Computed values

Crystal & Symmetry & Theory & Remark & Result \\
\hline
orthorhombic Cu2RbIBr2 & Cmcm, No. 63 & r2SCAN+rVV10 & - & average volume per atom 28.8 Å3/atom \\
cubic potassium hexafluorogallate & Fm-3m, No. 225 & DFT (PBE) & - & density 2.87 g cm⁻³; formation energy with respect to competing phases 18 meV/atom; energy of cohesion 4.00 eV per atom \\
triclinic TaTe2Br6 & P-1, No. 2 & r2SCAN meta-GGA & - & total magnetic moment per atom 0.00 μ_B/atom \\
tetragonal CrGe2O6 & P4_2/mnm, No. 136 & r2SCAN+U & the magnetic order is undecided & largest local moment 1.75 Bohr magnetons; J_s 0.00 T; energy change from FM to the most stable non-FM ordering 0.0 meV per magnetic atom \\